First-principles data

HSE12+SOC gives Li₂YO₆I [R3̄] a calculated direct gap Eg,dir of 5.676 eV.